First-principles data

At the MACE-MPA-0 (machine-learned potential) level, WSSe (space group P-3m1) (remark: doubtful: it includes the strain energy of another functional's geometry) shows a formation energy of -0.65 eV/atom.
According to rVV10, ordered WNbSe1.5S0.5Te2 (space group #156) has a formation energy of -0.41 eV/atom.